Calculated properties

Calculations on the reaction AlCl3(py)* + 3 H* (on O) → Al vacancy holding 3 H + AlCl3(py)(g) (py = pyridine) at a top Al atom (originally bonded to 3 O) on clean surface of amorphous Al2O3 (lateral cell area of 1.11 nm²) with r2SCAN+rVV10 (remark: not checked against measurements; one patch of a glass that a learned potential made) yield a desorption energy (E_des) of the etch product of 2.41 eV.